Computed values

With r2SCAN and HSE06, we obtain for KO₃ in I4/mcm, #140 a clamped-ion dielectric permittivity ε(∞) of 2.24, an ionic dielectric constant of 2.47, an index of refraction of 1.50, a n_max − n_min of 0.198, a reflectance R (hν < Eg) of 0.039 and an electronic polarizability of 4.57 Å³ per formula unit. Calculations on Sr₂CaIrO₆ in I4/m, #87 with HSE06 yield a clamped-ion dielectric permittivity ε(∞) of 4.84, an index of refraction of 2.20, a n_max − n_min of 0.009, a reflectance R (hν < Eg) of 0.140 and an electronic polarizability of 18.4 Å³ per formula unit.